{"formula": "alpha-aluminum oxide", "sg": "R-3c", "case": "Mn-on-Al substitution (Mn(Al)), charge +1, spin 3/2, about C3 symmetry, nucleus: Al with 6 O at 1.84 to 2.02 Å, 3.57 Å from the atom with the most spin, mean of 3 alike", "xc": "PBEsol on HSE06 geometries", "remark": "the isotropic part lacks core polarization", "isotropic hyperfine parameter a for ²⁷Al [MHz]": 2.15, "²⁷Al anisotropic hyperfine constant b (A∥ = a + 2b) [MHz]": 0.61}
{"formula": "AlN (aluminum nitride)", "case": "Ca-on-Al substitution (Ca(Al)), charge 0, spin 1/2, about Cs symmetry, nucleus: Al with 4 N at 1.87 to 1.90 Å, 4.53 Å from the atom with the most spin, mean of 2 alike", "xc": "DD-PBE0 on HSE06 geometries", "remark": "the isotropic part lacks core polarization", "isotropic hyperfine parameter a for ²⁷Al [MHz]": 2.56, "²⁷Al anisotropic hyperfine constant b (A∥ = a + 2b) [MHz]": 1.65}